crystal & space group & system & method & remark & result \\
\hline
the gas-phase reaction TiH4 + HF → TiH3F + H2 & - & - & PBE0-D3(BJ) & not checked against measurements & enthalpy of reaction at 298 K -232.2 kJ mol⁻¹; ΔS of reaction at T = 298 K and p = 1 bar -10 J/(mol K) \\
bare RuAl(110) & - & surface Ru atom (bonded to 6 Al and 4 Ru, and to N of the adsorbate; 0.2 Å above the adsorbate-free surface's top heavy atom) beside reacted N2O (split into N2 (on Ru) and O (on Al and Ru)), coverage 1.00 per nm² & RPBE ΔSCF on r2SCAN+rVV10 geometries & its lab check passed, but had no case like this; other products may be lower & Ru 3d5/2 binding energy shift relative to the substrate peak 0.44 eV \\
amorphous SiO$_2$ with 4.1 OH/nm² & - & reaction [C4H10O2Si]H* + RuO4 → [C4H10O2Si]ORuO2(OH)* at a full inhibitor layer of butyltrihydroxysilane (bound by Si(nBu)(OH)3 + H* → SiC4H11O2* + H2O; 2.8 per nm²), less one molecule per cell,, 1.45 nm² supercell, gas pressure 10 Pa & transition-state theory on r2SCAN+rVV10 & not checked against measurements; an unconfirmed saddle; one patch of a glass that a learned potential made; the slab has a lower form; with estimated vibrations & activation energy of the reaction from the adsorbed state, from the local Arrhenius slope at 250 °C 1.07 eV; log10(A / s⁻¹) for the reaction from the adsorbed state at 250 °C 11.6; log10 k$_{fwd}$ (k$_{fwd}$ in s⁻¹, adsorbed reactant) at 250 °C 1.2; log10(k_−1/s⁻¹) for the reverse step at 250 °C -5.8; log10 γ (γ = reaction probability per collision) at 250 °C -8.1 \\
COH(a) → OH(a) + C(a) on the nickel (111) surface & - & - & harmonic transition-state theory on rev-vdW-DF2 & this method missed its lab check on barriers & log₁₀ of the forward rate constant k$_f$ (s⁻¹) at 200 °C -6.2; log₁₀ of the forward rate constant k$_f$ (s⁻¹) at 300 °C -2.9; log₁₀ of the forward rate constant k$_f$ (s⁻¹) at 400 °C -0.6; lg(k$_{rev}$/s⁻¹) at 300 °C, site-normalised, unit coverages 1.2 \\
gas-phase ion-pair formation e⁻ + TaMe4 → TaMe3⁺ + CH3⁻ + e⁻ & - & - & ωB97M-V//ωB97X-D3(BJ) & not checked against measurements; a structure keeps a stray imaginary mode & thermodynamic threshold (T = 0 K) 9.22 eV \\
bare monoclinic ZrO2(-111) & - & O atom (bonded to H and C, and to Zr of the surface; donating an H bond to O) of intact adsorbed EtOH, coverage 0.75 per nm² & r2SCAN+rVV10 & - & bonded O–H distance 1.04 angstrom; bonded O–C distance 1.43 angstrom; O–Zr bond length to the surface 2.26 angstrom; H···O hydrogen-bond length (as donor) 1.51 angstrom; height along the surface normal, measured from the adsorbate-free slab's topmost heavy atom 0.7 angstrom \\
cleavage of adsorbed CH$_2$N into adsorbed CH$_2$ and one N adatom on the (N,Ti)-terminated (100) face of TiN & - & - & rev-vdW-DF2 & a much lower path may exist & d(C–N) at the transition state for the bond being cleaved 2.44 angstrom; magnitude of the imaginary frequency at the transition state in the rigid-slab approximation 267 cm^-1; net adsorbate charge at the transition state from Bader analysis -1.16 e; ZPE(TS) − ZPE(reactant state) -0.08 eV \\
an O vacancy with added H and F near the interface of amorphous SiO2 on amorphous InGaZnO4 (model 2) & - & 6.6 Å into the amorphous InGaZnO4 from interface 1 & r2SCAN meta-GGA & one site in one model; a nearby site is lower; a lower state of another sort isn't counted; a lower structure may be missing; not checked against measurements & passivation reaction energy (negative if exothermic) exchanging atoms with H$_2$ molecules and F$_2$ molecules, Fermi level at mid-gap of amorphous InGaZnO$_4$ -5.66 eV; passivation reaction energy (negative if exothermic) from HF (Fermi level at mid-gap of amorphous InGaZnO4) -2.84 eV \\
otherwise H-terminated Si(001)-(2×1) & - & reaction B(CH3)3(g) → B(CH3)2* + CH3* (dissociative adsorption) at the two atoms of one dimer (bare Si and bare Si), periodic cell with a 2.36 nm² cross section & HSE06-D3(BJ)//r2SCAN+rVV10 & not checked against measurements & pre-reaction adsorption energy (negative = energetically favorable) -0.49 eV; final-state energy referenced to the separated reactants -2.29 eV \\
vacancy-compensated Ca-substituted B1-AlN (dopant cation fraction 18.8%, 6.25% of N sites empty) & - & unstressed, disorder represented by a single Al$_{39}$Ca$_9$N$_{45}$ quasirandom cell & DFT (PBEsol) & the same calculation in r2SCAN+rVV10 missed its lab check & total energy difference with respect to the wurtzite phase 192.9 meV per formula unit \\
Li$_2$AuIn & F$\bar{4}$3m, no. 216 & - & RPBE & not checked against measurements; the phonons aren't converged & resistivity–mean free path product, constant-λ approximation 10.4 ×10⁻¹⁶ Ω m² \\
H$_2$O(ads) on bare β-phase Si$_3$N$_4$(0001) & - & coverage 0.67 per nm², reacted: split into OH (on Si) and H (on N), 1 O-H bond opened & RPBE-D3//r2SCAN+rVV10 & not checked against measurements; the surface is metastable, as it has a lower form; other products may be lower & reactive adsorption energy E$_{ads}$ vs. gas-phase adsorbate (more negative = stronger binding) -3.62 eV \\